Computed values

When CoBrCl (space group P222_1) is calculated with r²SCAN+rVV10, the magnetic moment is 0.00 μB per atom.
When a 1.4 µm, 1×10¹⁵ cm⁻³ doped Al3GaAs3P layer is calculated with diode avalanche simulation with ionisation coefficients from HSE06-matched PBE bands and PBE phonons, the breakdown voltage is 67.0 V.